Calculated properties

crystal	symmetry	system	method	theoretical band gap [eV]
tetragonal Sn4PSe3	I4/mmm	-	HSE06	0.0
(100)-oriented tetragonal Fe2PdNi surface	I4/mmm	3.6 Å thick film	HSE06	0.0